crystal & space group & case & method & remark & result \\
\hline
Mo$_2$W$_3$Ta & P4/mmm, no. 123 & - & optB88-vdW & - & density of states within about 0.4 eV of the Fermi energy 0.475 states/eV per atom \\
Ge$_5$Si$_4$C & Imm2, no. 44 & $\mathrm{Si_{Ge}}$ (q = 0) (site 2 of 5), 50-atom cell & DFT (PBEsol) & - & density of states within about 0.4 eV of the Fermi energy 0.099 states/eV per atom \\
Ga$_{12}$Mg & Im$\bar{3}$, no. 204 & - & DFT (PBEsol) & - & density of states within about 0.4 eV of the Fermi energy 0.399 states/eV per atom \\
Sn2Ge3 & Cm & - & HSE06 hybrid DFT & - & density of states within about 0.4 eV of the Fermi energy 0.037 states/eV per atom \\
Sn$_5$SiGe$_6$ & P1, no. 1 & $\mathrm{Ge_{Sn}}$ (q = 0) (next to 1 Ge, 2 Si and 1 Sn), 24-atom cell & WC & - & density of states within about 0.4 eV of the Fermi energy 0.104 states/eV per atom \\
La4BiAsSe2 & P2/m & - & vdW-DF3-opt1 & - & density of states within about 0.4 eV of the Fermi energy 0.440 states/eV per atom \\
1T-TaS$_2$ & - & - & HISS & doubtful: the cell's symmetry or starting geometry may have kept it from a lower structure & density of states within about 0.4 eV of the Fermi energy 0.382 states/eV per atom \\
Ca2Pt7CuP3 & I-4m2 & - & OFR2 & - & density of states within about 0.4 eV of the Fermi energy 0.441 states/eV per atom \\
PbCuK$_2$N$_6$O$_{12}$ & Fmmm, no. 69 & $\mathrm{Cu_{i}}$ (q = 0), 44-atom cell & DFT (PBEsol) & doubtful & density of states within about 0.4 eV of the Fermi energy 0.148 states/eV per atom; total spin moment per cell 0.864 Bohr magnetons; maximum site-projected spin moment 0.189 Bohr magnetons \\
Ge3Si2C & P3m1 & neutral C-on-Ge antisite (next to 3 Ge and 1 Si), 24-atom cell & GFN1-xTB (tight binding) & - & density of states within about 0.4 eV of the Fermi energy 0.120 states/eV per atom \\
Ba4Au5Ge3 & Cm & - & DFT (PBEsol) & - & density of states within about 0.4 eV of the Fermi energy 0.392 states/eV per atom \\
AuBaGe & P6$_3$/mmc, no. 194 & $\mathrm{Rb_{Ba}}$, 5.56% Rb & r²SCAN+SOC & - & density of states within about 0.4 eV of the Fermi energy 0.655 states/eV per atom \\